Simulation summary

BaCuGe2 (R-3m)
functional: optB88-vdW
D(E) averaged from about 0.2 eV below to about 0.2 eV above EF: 0.364 states/eV per atom
average band velocity magnitude at EF: 6.392 10⁵ m/s

TiRuNi3In3 (Amm2)
functional: OFR2
D(E) averaged from about 0.2 eV below to about 0.2 eV above EF: 0.698 states/eV per atom